DFT results

Task: estimate the r2SCAN+rVV10 result for NbN (001) (rock salt type) with an Os (0001) overlayer.
Answer: work of separation 3.54 J/m^2, interfacial work of adhesion (bounded above by 2γ of the metal) 3.54 J/m^2, Young contact angle θY 91.6 degrees and equilibrium interfacial distance d0 2.27 Å

Task: estimate the r2SCAN+rVV10 result for a LiF (100)/SiGe (110) junction.
Answer: work of separation 0.196 J/m^2, minimum interfacial distance 3.08 Å and interface dipole (ID) -0.257 eV

Q: What does r2SCAN+rVV10 give for Im-3m Li(100) on Pm-3m HoRh(110), fit 2?
A: The work of separation is 1.55 J/m^2, the minimum interfacial distance is 2.53 Å and the contact potential difference V_CPD is -0.704 eV.

Q: What does r2SCAN+rVV10 give for a tetragonal YSi₂ (001)/LaCuOS (001) junction (remark: this method failed a lab check: work of separation)?
A: The work of separation is 2.32 J/m^2.